Calculated properties

bare TiN(100), reaction [C5H9O2]* + MoO2Cl2 → Cl* + [C5H9O2]MoO2Cl* at a full inhibitor layer of pivalic acid (bound by tBuCOOH → C5H9O2* + ½ H2; 3.9 per nm²), less one molecule per cell,, 1.78 nm² cell, gas at 10 Pa
functional: transition-state theory on rev-vdW-DF2//r2SCAN+rVV10
remark: not checked against measurements; a higher saddle may lie on the way; an unconfirmed saddle; other bonds change too; the adsorbed precursor is ionized, so this holds only at about one per cell; the product can fall back, so it assumes a further step that takes 1 s; with estimated vibrations
log10 of the site-normalized net reaction rate in s⁻¹ at 250 °C, with competing channels neglected: -27.5
log10 of the site-normalized net reaction rate in s⁻¹ at 400 °C, with competing channels neglected: -24.8
log10 of the site-normalized net reaction rate in s⁻¹ at 550 °C, with competing channels neglected: -23.0

amorphous SiO2 with 4.1 OH per 100 Å² of surface, reaction O-H* + HfCl4 → O-HfCl3* + HCl at a full inhibitor layer of benzotriazole (bound by benzotriazole + OH* → C6H4N3* + H2O; 2.1 per nm²), A = 1.45 nm², P = 10 Pa
functional: transition-state theory on HSE06-D3(BJ)//r2SCAN+rVV10
remark: not checked against measurements; one patch of a glass that a learned potential made; the slab has a lower form; with estimated vibrations
log10 of the site-normalized net reaction rate in s⁻¹ at 150 °C, with competing channels neglected: 2.8
log10 of the site-normalized net reaction rate in s⁻¹ at 250 °C, with competing channels neglected: 3.0
log10 of the site-normalized net reaction rate in s⁻¹ at 350 °C, with competing channels neglected: 2.6

amorphous HfO2 with 6.7 OH per 100 Å² of surface, reaction MoO2Cl2 → MoO2Cl* + Cl* at a full inhibitor layer of butanethiol (bound by BuSH + OH* → C4H9S* + H2O; 3.3 per nm²), less one molecule per cell,, A = 1.19 nm², P = 10 Pa
functional: transition-state theory on rev-vdW-DF2//r2SCAN+rVV10
remark: not checked against measurements; from a constrained structure, not a true saddle; in the adsorbed product the ligand only bridges to the surface; one patch of a glass that a learned potential made; the product can fall back, so it assumes a further step that takes 1 s; with estimated vibrations
log10 of the site-normalized net reaction rate in s⁻¹ at 250 °C, with competing channels neglected: -4.2
log10 of the site-normalized net reaction rate in s⁻¹ at 400 °C, with competing channels neglected: -6.3
log10 of the site-normalized net reaction rate in s⁻¹ at 550 °C, with competing channels neglected: -7.7

amorphous MoO3 with 4.1 OH per nm² (a model of molybdenum's native oxide), reaction Ru(tmm)(CO)3 → Ru(tmm)(CO)2* + CO (Ru(tmm)(CO)3 = tricarbonyl(trimethylenemethane)ruthenium) at a full inhibitor layer of 3-hexyne (bound by hexyne + H* → C6H11*; 2.7 per nm²), 1.46 nm² cell, gas at 10 Pa
functional: transition-state theory on HSE06-D3(BJ)//r2SCAN+rVV10
remark: not checked against measurements; an unconfirmed saddle; one patch of a glass that a learned potential made; with estimated vibrations
log10 of the site-normalized net reaction rate in s⁻¹ at 150 °C, with competing channels neglected: -19.4
log10 of the site-normalized net reaction rate in s⁻¹ at 250 °C, with competing channels neglected: -15.7
log10 of the site-normalized net reaction rate in s⁻¹ at 350 °C, with competing channels neglected: -13.2

model native oxide of Cu: Cu2O(100), bridging OH coverage 5.6 per nm², reaction O-H* + HfI4 → O-HfI3* + HI, A = 1.43 nm², P = 10 Pa
functional: transition-state theory on optB88-vdW//r2SCAN+rVV10
remark: r2SCAN+rVV10 missed its lab check on sticking probabilities; includes a rearrangement of the surface; with estimated vibrations
log10 of the site-normalized net reaction rate in s⁻¹ at 150 °C, with competing channels neglected: 0.0
log10 of the site-normalized net reaction rate in s⁻¹ at 250 °C, with competing channels neglected: 2.3
log10 of the site-normalized net reaction rate in s⁻¹ at 350 °C, with competing channels neglected: 3.3
log10 of the site-normalized net reaction rate in s⁻¹ at 450 °C, with competing channels neglected: 2.8

amorphous Al2O3 with 7.2 OH per 100 Å² of surface, reaction Mo(cht)(CO)3 → Mo(cht)(CO)2* + CO (Mo(cht)(CO)3 = tricarbonyl(cycloheptatriene)molybdenum) at a full inhibitor layer of acetylacetone (enol) (bound by Hacac + OH* → C5H7O2* + H2O; 3.6 per nm²), less one molecule per cell,, A = 1.11 nm², P = 10 Pa
functional: transition-state theory on ωB97M-V//r2SCAN+rVV10
remark: not checked against measurements; a lower path may exist; an unconfirmed saddle; one patch of a glass that a learned potential made; the slab has a lower form; with estimated vibrations
log10 of the site-normalized net reaction rate in s⁻¹ at 150 °C, with competing channels neglected: -23.5
log10 of the site-normalized net reaction rate in s⁻¹ at 250 °C, with competing channels neglected: -19.4
log10 of the site-normalized net reaction rate in s⁻¹ at 350 °C, with competing channels neglected: -16.7

bare Cu(111), reaction [C8H17S]* + Ru(EtCp)2 → EtCp* + [C8H17S]Ru(EtCp) (Ru(EtCp)2 = bis(ethylcyclopentadienyl)ruthenium) at a full inhibitor layer of 1-octanethiol (bound by OctSH → C8H17S* + ½ H2; 6.1 per nm²), 1.48 nm² cell, gas at 10 Pa
functional: transition-state theory on rev-vdW-DF2//r2SCAN+rVV10
remark: not checked against measurements; an inhibitor lifts off the surface, over an unknown barrier; from a constrained structure, not a true saddle; the final products' energy is unknown; with estimated vibrations
log10 of the site-normalized net reaction rate in s⁻¹ at 150 °C, with competing channels neglected: -100.6
log10 of the site-normalized net reaction rate in s⁻¹ at 250 °C, with competing channels neglected: -81.5
log10 of the site-normalized net reaction rate in s⁻¹ at 350 °C, with competing channels neglected: -68.5

amorphous TiO2 with 4.1 OH per nm², reaction O-[C6H11]* + HfCl4 → O-HfCl3* + [C6H11]Cl at a full inhibitor layer of 3-hexyne (bound by hexyne + H* → C6H11*; 2.7 per nm²), less one molecule per cell,, 1.46 nm² cell, gas at 10 Pa
functional: transition-state theory on rev-vdW-DF2//r2SCAN+rVV10
remark: not checked against measurements; from a constrained structure, not a true saddle; one patch of a glass that a learned potential made; the separated products may be too high; with estimated vibrations
log10 of the site-normalized net reaction rate in s⁻¹ at 150 °C, with competing channels neglected: -12.1
log10 of the site-normalized net reaction rate in s⁻¹ at 250 °C, with competing channels neglected: -7.3
log10 of the site-normalized net reaction rate in s⁻¹ at 350 °C, with competing channels neglected: -4.0

bare NiAl(110), reaction HfCl4 → HfCl3* + Cl*, 0.92 nm² cell, gas at 10 Pa
functional: transition-state theory on r2SCAN+rVV10
remark: this method missed its lab check on sticking probabilities; the product can fall back, so it assumes a further step that takes 1 s
log10 of the site-normalized net reaction rate in s⁻¹ at 150 °C, with competing channels neglected: -2.8
log10 of the site-normalized net reaction rate in s⁻¹ at 250 °C, with competing channels neglected: -2.2
log10 of the site-normalized net reaction rate in s⁻¹ at 350 °C, with competing channels neglected: -2.8
log10 of the site-normalized net reaction rate in s⁻¹ at 450 °C, with competing channels neglected: -4.1

bare W(110), reaction AlMe2(OiPr) → AlC4H10O* + CH3* (AlMe2(OiPr) = isopropoxodimethylaluminium) at a full inhibitor layer of aniline (bound by aniline → C6H6N* + ½ H2; 2.0 per nm²), less one molecule per cell,, 1.48 nm² cell, gas at 10 Pa
functional: transition-state theory on optB88-vdW//r2SCAN+rVV10
remark: not checked against measurements; from a constrained structure, not a true saddle; the product can fall back, so it assumes a further step that takes 1 s; with estimated vibrations
log10 of the site-normalized net reaction rate in s⁻¹ at 150 °C, with competing channels neglected: 3.9
log10 of the site-normalized net reaction rate in s⁻¹ at 250 °C, with competing channels neglected: 3.3
log10 of the site-normalized net reaction rate in s⁻¹ at 350 °C, with competing channels neglected: 2.8

amorphous WO3 slab with a surface OH density of 4.1 per nm², modeling the native oxide on tungsten, reaction O-H* + RuO4 → O-RuO3(OH)*, A = 1.46 nm², P = 10 Pa
functional: transition-state theory on rev-vdW-DF2//r2SCAN+rVV10
remark: this method missed its lab check on sticking probabilities; a lower path may exist; one patch of a glass that a learned potential made; the product can fall back, so it assumes a further step that takes 1 s; the product isn't quite the equation's; with estimated vibrations
log10 of the site-normalized net reaction rate in s⁻¹ at 150 °C, with competing channels neglected: -17.3
log10 of the site-normalized net reaction rate in s⁻¹ at 250 °C, with competing channels neglected: -16.2
log10 of the site-normalized net reaction rate in s⁻¹ at 350 °C, with competing channels neglected: -15.5
log10 of the site-normalized net reaction rate in s⁻¹ at 450 °C, with competing channels neglected: -14.9

clean Ru(0001), reaction MoCl5 → MoCl4* + Cl* at a full inhibitor layer of aniline (bound by aniline → C6H6N* + ½ H2; 1.9 per nm²), A = 1.57 nm², P = 10 Pa
functional: transition-state theory on optB88-vdW//r2SCAN+rVV10
remark: not checked against measurements; an unconfirmed saddle; other bonds change too; the inhibitors move aside, over an unknown barrier; with estimated vibrations
log10 of the site-normalized net reaction rate in s⁻¹ at 250 °C, with competing channels neglected: 4.1
log10 of the site-normalized net reaction rate in s⁻¹ at 400 °C, with competing channels neglected: 4.0
log10 of the site-normalized net reaction rate in s⁻¹ at 550 °C, with competing channels neglected: 3.7

NH2/NH-terminated amorphous Si3N4 (4.3 NH2/nm², 4.3 NH/nm²), reaction N-H* + Hf(OiPr)4 → N-Hf(OiPr)3* + iPrOH (Hf(OiPr)4 = tetraisopropoxohafnium) at a full inhibitor layer of acetylacetone (enol) (bound by Hacac + NH2* → C5H7O2* + NH3; 3.4 per nm²), less one molecule per cell,, A = 1.16 nm², P = 10 Pa
functional: transition-state theory on optB88-vdW//r2SCAN+rVV10
remark: not checked against measurements; crowded by its periodic images; from a constrained structure, not a true saddle; its edge-sharing tetrahedra may be unusually reactive; one patch of a glass that a learned potential made; the slab has a lower form; with estimated vibrations
log10 of the site-normalized net reaction rate in s⁻¹ at 150 °C, with competing channels neglected: -20.3
log10 of the site-normalized net reaction rate in s⁻¹ at 250 °C, with competing channels neglected: -17.6
log10 of the site-normalized net reaction rate in s⁻¹ at 350 °C, with competing channels neglected: -15.7

clean Pt(111), reaction MoO2Cl2 → MoO2Cl* + Cl* at a full inhibitor layer of ethanol (bound by EtOH → C2H5O* + ½ H2; 4.2 per nm²), A = 1.67 nm², P = 10 Pa
functional: transition-state theory on optB88-vdW//r2SCAN+rVV10
remark: not checked against measurements; from a constrained structure, not a true saddle; the inhibitors move aside, over an unknown barrier; the product can fall back, so it assumes a further step that takes 1 s; the reference layer relaxed to a lower form; the top may be a constrained point on the way into the layer; with estimated vibrations
log10 of the site-normalized net reaction rate in s⁻¹ at 250 °C, with competing channels neglected: -10.3
log10 of the site-normalized net reaction rate in s⁻¹ at 400 °C, with competing channels neglected: -10.9
log10 of the site-normalized net reaction rate in s⁻¹ at 550 °C, with competing channels neglected: -11.3

4H-SiC(0001) surface with one OH group bonded to each topmost Si, reaction O-H* + MoO2Cl2 → O-MoO2Cl* + HCl, A = 0.98 nm², P = 10 Pa
functional: transition-state theory on HSE06-D3(BJ)//r2SCAN+rVV10
remark: r2SCAN+rVV10 missed its lab check on sticking probabilities; a higher saddle may lie on the way; a lower path may exist; on the hexagonally stacked one of this polytype's two terraces
log10 of the site-normalized net reaction rate in s⁻¹ at 150 °C, with competing channels neglected: -3.4
log10 of the site-normalized net reaction rate in s⁻¹ at 250 °C, with competing channels neglected: -3.2
log10 of the site-normalized net reaction rate in s⁻¹ at 350 °C, with competing channels neglected: -3.0
log10 of the site-normalized net reaction rate in s⁻¹ at 450 °C, with competing channels neglected: -2.9

Si(100)-(2×1), with one H on each dimer atom, reaction H2 → H* + H* (opening one of the surface's Si-Si bonds), 1.18 nm² cell, gas at 10 Pa
functional: transition-state theory on rev-vdW-DF2//r2SCAN+rVV10
remark: r2SCAN+rVV10 missed its lab check on barriers
log10 of the site-normalized net reaction rate in s⁻¹ at 150 °C, with competing channels neglected: -25.8
log10 of the site-normalized net reaction rate in s⁻¹ at 250 °C, with competing channels neglected: -20.3
log10 of the site-normalized net reaction rate in s⁻¹ at 350 °C, with competing channels neglected: -16.5
log10 of the site-normalized net reaction rate in s⁻¹ at 450 °C, with competing channels neglected: -13.8